crystal  symmetry  system  theory  remark  result
Hf3RhCoCuAl3  P-6  neutral Al_{Hf} defect, 27-atom cell, from the pure elements  HSE06  doubtful: it includes the strain energy of another functional's geometry  formation energy E_f 1.07 eV
HfAg  P4/nmm  (001) surface, 19.6 Å film  r2SCAN  -  N(E) within ~0.2 eV of EF 0.736 states/eV per atom
AgBSe2  P1  -  evGW@r²SCAN  -  computed maximum gap around the Fermi energy 1.959 eV; computed energy separation between the highest filled and lowest empty states 1.959 eV
BeZnTe2  I-42d  (110) surface, 4.1 Å film  HSE06  -  E_vac − E_VBM 6.10 eV
CoPdGe4  R-3m  neutral Pd vacancy, 24-atom cell  PBEsol  doubtful: it relaxed to a cell whose proportions differ from the given one's by over 8%  N(E) within ~0.4 eV of EF 0.433 states/eV per atom
BaMnFeP2  I-4m2  (100) surface, 7.6 Å film  PBEsol+DMFT  -  largest screened d-shell local moment in the paramagnetic phase 3.233 Bohr magnetons; largest unscreened (instantaneous) d-shell local moment 3.433 Bohr magnetons
GeSi7C7Sn  Cm  neutral Si_{C} defect (site 2 of 7), 48-atom cell, from the pure elements  r2SCAN  -  formation energy E_f 3.16 eV
CaMgF4  -  thin (001)-oriented layer, about 8 Å thick (on the ordered crystal's own axes), with Cl for the outermost F  PBEsol  -  E_vac − E_VBM 7.34 eV
BaPd2Ga  P6_3/mmc  (10-10) surface, 3.8 Å film  r2SCAN  -  N(E) within ~0.2 eV of EF 0.563 states/eV per atom
Sc3Au3Zn2Sn  Amm2  -  vdW-DF3-opt2  doubtful: it includes the strain energy of another functional's geometry  ΔH_mix relative to ScAuSn (P-62m) and ScAuZn (P-62m) -37.48 meV/atom
Ti2NbSn  Fm-3m  neutral Ti vacancy, 32-atom cell  PBEsol  -  N(E) within ~0.4 eV of EF 0.839 states/eV per atom
YHf4Co5  P4/mmm  (110) surface, 8.9 Å film  r2SCAN  -  average distance from each atom to its closest neighbor 2.626 angstrom; slab thickness between the outermost nuclei 7.442 angstrom; shortest nearest-neighbor distance 2.527 angstrom
magnesium acetylide  P4_2/mnm  Te_{Mg} defect, 12.5% Te  r2SCAN  -  lattice parameter a 4.018 angstrom; unit-cell parameter c 4.937 angstrom; average bond length at the dopant site (2 nearest neighbors) 2.296 angstrom; volumetric strain based on volume per atom 4.706 %
pyrolusite (manganese dioxide)  -  neutral Va_{Mn} defect, 24-atom cell  HSEsol  -  total spin moment per cell 3 Bohr magnetons; largest local magnetic moment (spin contribution) 2.488 Bohr magnetons
Mo2S2SeTe  Cm  free-standing 2D crystal, 2 layers  HSE06+D3  -  computed minimum direct band gap 1.356 eV
RbNa4I5  C2/m  -  r2SCAN  -  E_form -1.63 eV per atom
CsLaTe2  R-3m  neutral La vacancy, 28-atom cell, from the pure elements  r2SCAN  -  formation energy E_f 8.20 eV
NbVSi  Pnma  -  r2SCAN  -  cell volume per atom 14.6 A^3/atom
CaGe2P2  R-3m  neutral Ge_{i} defect, 35-atom cell, from the pure elements  rVV10  -  formation energy E_f 2.89 eV
InGa5P2As4  Pmm2  -  PBEsol  -  lattice parameter a 3.993 angstrom; lattice parameter b 3.993 angstrom; unit-cell parameter c 17.02 angstrom
Li2CaGe  Fm-3m  Zn_{Li} defect, 1 in 32  PBEsol  -  N(E) within ~0.4 eV of EF 0.124 states/eV per atom
CaAgGe2  P21/m  (010) surface, 4.2 Å film  r2SCAN  -  average distance from each atom to its closest neighbor 2.628 angstrom; slab thickness between the outermost nuclei 2.360 angstrom; shortest nearest-neighbor distance 2.426 angstrom
Ba2InSbO6  Fm-3m  Hg substituting for In, 1 in 4  GAM  doubtful: it includes the strain energy of another functional's geometry  ΔE_sub 4.86 eV
Pb8Sn2S5Se5  P-1  neutral S-on-Se antisite (site 1 of 3), 40-atom cell, from the pure elements  HSE06  doubtful: it includes the strain energy of another functional's geometry  formation energy E_f 0.06 eV